B1WC gives Al₅GaPBi₂Sb₃ in Cm, No. 8 a calculated minimum direct band gap of 0.842 eV.
HSE03 predicts that MnPd₈ in I4/mmm, No. 139 has a calculated energy band gap of 0.00 eV.
SevenNet-0+D3(BJ) (machine-learned potential) predicts that GaInB₂As₄ in P1, No. 1 (ε_biax = +0.75% in the (001) plane) has a strain energy of 0.496 meV per atom and a ⟨σ_∥⟩ (tension positive) of 0.516 GPa.
HSE gives LiBSe₂ in I4̄2d, No. 122 (uniaxially strained by -1.5% along [001], zero transverse strain) a calculated energy band gap of 2.74 eV.